Computed values

a-InGaZnO₄ (cooled at 270 K/ps) with interstitial H, sample #2, 168 atoms / HSE06 + transition-state theory with r2SCAN prefactors (remark: a learned potential made the glass; the activation energy is too high, to judge by measurements) / log10 D (cm²/s) at 100 °C, q = +1 -21.7 / log10 D (cm²/s) at 200 °C, q = +1 -17.3 / log10 D (cm²/s) at 300 °C, q = +1 -14.5 / log10 D (cm²/s) at 400 °C, q = +1 -12.5